Computed values

compound & symmetry & system & method & net spin moment [μB/atom] \\
\hline
VSn3SSe7 & Cm & sheet, 1 layer & HSE03 & 0.08 \\